DFT results

Within strained cells' stresses (r2SCAN+rVV10), imiterite (Ag<sub>2</sub>HgS<sub>2</sub>) (space group No. 14) is found to have a longitudinal elastic stiffness given to AMSET of 86 GPa.